Calculated properties

Cs3Cl2Br (space group No. 71), uniaxial strain ε = -2.4% along [100]
functional: PBE
remark: doubtful
hole effective mass (harmonic mean over directions): 1.962 mₑ

ordered InAs0.25P0.75 (space group No. 8), ordered Cm structure with 46% unlike-atom pairs
functional: PET-OMAD-S (machine-learned potential)
E_f: -0.20 eV/atom

HfTi2SiO8 (space group No. 6), uniaxial strain ε = -1.5% along [010]
functional: GLLB-SC
hole effective mass (harmonic mean over directions): 2.080 mₑ

Hf3ZrTi2N6 (space group Pm)
functional: PET-OMAD-S (machine-learned potential)
volume: 10.8 Å³/atom